Computed values

* tetragonal C2CrNb2W (110) (space group P4mm, No. 99), film 8.9 angstroms in thickness: HISS work function 4.48 eV
* monoclinic Al2La2Pd (001) (space group C2/m, No. 12), film 9.2 angstroms in thickness: r2SCAN+SOC (remark: doubtful: the cells may differ in a second way, such as a distortion that only some of them made, so their differences needn't come from the stated change) work function 2.90 eV
* HfNb2S8Ta, point defect Se_S (next to 2 Nb and 1 Ta) in a sheet, substitution level 1/24: GGA-PBEsol work function 5.51 eV
* hexagonal IrPtTi (10-10) (space group P63/mmc, No. 194), film 11.3 angstroms in thickness: r2SCAN+D3(BJ)-ATM+SOC work function 3.83 eV
* tetragonal CuGaZr4 (101) (space group P4/mcc, No. 124), film 6.1 angstroms in thickness: HSEsol work function 3.60 eV
* tetragonal Al4Ni3Pt (100) (space group I4/mmm, No. 139), film 6.2 angstroms in thickness: HSE06 hybrid DFT work function 4.88 eV
* tetragonal PdV (100) (space group P4/nmm, No. 129), film 18.3 angstroms in thickness: DFT-LDA work function 4.56 eV
* tetragonal Mo4Ta5 (100) (space group I4/mmm, No. 139), film 19.3 angstroms in thickness: MS0 work function 3.99 eV
* tetragonal AgAlLaY (110) (space group P4mm, No. 99), film 10.1 angstroms in thickness: v2-sregTM work function 3.19 eV
* AgCuHfIn, (110) film, thickness ~14 Å, Au replacing the outermost Ag atoms: r2SCAN meta-GGA work function 4.50 eV
* tetragonal MnPPd (100) (space group P4/nmm, No. 129), film 3.6 angstroms in thickness: GGA-PBEsol work function 4.32 eV
* Cl6CsRe, (11-20) film, around 14 Å in thickness, indices relative to the ordered structure's axes, outermost Cl exchanged for Br: r2SCAN meta-GGA work function 6.42 eV
* AuAg4 (space group I4/m), (110) surface, 9.1 Å film: HSE06 hybrid DFT work function 4.09 eV
* In2AlSb3 (space group Pmmn), (100) surface, 12.5 Å film: SOGGA work function 4.15 eV
* orthorhombic AlCaPt (100) (space group Pnma, No. 62), film 10.6 angstroms in thickness: HSEsol work function 4.13 eV
* CaCuP2 (space group Cmcm), (001) surface, 12.8 Å film: r2SCAN meta-GGA (remark: doubtful: the cells may differ in a second way, such as a distortion that only some of them made, so their differences needn't come from the stated change) work function 3.96 eV